When an inhibitor layer of methoxytrimethylsilane (bound by SiMe3(OMe) + H* → SiC3H9* + CH4O) on a-SiO2 with an OH site density of 4.1 sites/nm² (A = 1.45 nm² per cell) is calculated with optB88-vdW//r2SCAN+rVV10 (remark: r2SCAN+rVV10 missed its lab check on layers' densities and losses; one patch of a glass that a learned potential made; the slab has a lower form; this layer may not form), the saturation coverage θ_sat (filled until no sites remain or further molecules gain over 0.5 eV less than the first) is 2.8 molecules per nm².